formula & symmetry & system & method & remark & result \\
\hline
ScGeS & #129 & - & MACE-MPA-0 (machine-learned potential) & - & bulk modulus 80 GPa \\
Zn$_4$Be$_2$S$_2$TeSe$_3$ & #5 & - & r2SCAN+D3(BJ) & doubtful: it includes the strain energy of another functional's geometry & formation energy -0.8 eV/atom \\
InGa2Al2P5 & Cm & - & PET-OMat-S (machine-learned potential) & - & volume 22 Å³/atom \\
LaAu2Sn2 & I4/mmm & - & GGA-PBEsol & - & formation energy -0.6 eV/atom \\
NbRu$_3$Si$_4$ (niobium ruthenium silicide) & #146 & - & GGA-PBEsol & - & formation energy -0.6 eV/atom \\
B$_4$NP$_2$As & #25 & - & GFN1-xTB (tight binding) & - & volume 11 Å³/atom \\
Au2Ni2SnSb & I4mm & - & GGA-PBEsol & - & lowest optical phonon at the zone centre (negative if imaginary) 56.37 cm⁻¹ \\
Sc$_3$AlN (scandium aluminum nitride) & #65 & - & HSE & - & volume 17 Å³/atom \\
delafossite AlCuO$_2$ & #166 & ε$_{biax}$ = +3% in the (10$\bar{1}$0) plane & r2SCAN-L & - & computed band gap 1.7 eV \\
CdPb$_2$SeTe$_2$ & #44 & - & HSE & - & computed band gap 0.2 eV \\
Nb3Pd & Pm-3n & - & GGA-PBEsol & - & bulk modulus 203 GPa \\
chalcopyrite BeGeAs$_2$ & - & - & GGA-PBEsol & - & formation energy -0.2 eV/atom \\
RbBaSrTlI6 & R3 & - & HSE & - & volume 52 Å³/atom \\
Au2ZnSiS4 & Pmn21 & -2.4% biaxial strain in the (001) plane & GGA-PBEsol & - & lowest optical phonon at the zone centre (negative if imaginary) -27.06 cm⁻¹ \\
VZrS3Te & P3m1 & on the lattice of HfZrS3Te & r2SCAN+D3(BJ) & without LO-TO splitting & highest zone-center phonon frequency 330 cm-1 \\
rutile-type CrO$_2$ & - & - & AM05 & not the ground state & density of states within about 0.2 eV of the Fermi level 0.738 states/eV per atom; largest spin moment on one atom 1.748 μB \\